We ran a mean-field microkinetic model on optB88-vdW//rev-vdW-DF2 (worse than guessing on published processes) on thermal ALD of Mo5Si3 on Si-terminated Mo5Si3(110) from MoH2Cp2, then SiH4, then H2 (doses: 10 Pa for 2 s then 100 Pa for 10 s then 100 Pa for 10 s, with 5 s purges) (remark: this model missed its lab check; the model has no sink for the precursor's carbon, so any that stays limits growth; no growth of Mo5Si3, with solid SiC favoured; that may be false, as this functional puts deposition too far uphill) and found that its net growth per cycle (GPC) of Mo at 200 °C is 0.00 atoms/nm², its net growth per cycle (GPC) of Si at 200 °C is 0.00 atoms/nm², its net growth per cycle (GPC) of Mo at 300 °C is 0.00 atoms/nm², its net growth per cycle (GPC) of Si at 300 °C is 0.00 atoms/nm², its net growth per cycle (GPC) of Mo at 400 °C is 0.00 atoms/nm² and its net growth per cycle (GPC) of Si at 400 °C is 0.00 atoms/nm².